Calculated properties

1. Co$_{4}$Mn$_{2}$VTa [P4/mmm]: PBEsol+DMFT largest screened d-shell local moment in the paramagnetic phase 3.481 Bohr magnetons, highest instantaneous on-site magnetic moment of the d electrons 3.653 Bohr magnetons
2. Ni$_{2}$Fe$_{3}$ [Pmna], (100) facet, 8.0 Å film: PBEsol+DMFT largest screened d-shell local moment in the paramagnetic phase 2.542 Bohr magnetons, highest instantaneous on-site magnetic moment of the d electrons 2.765 Bohr magnetons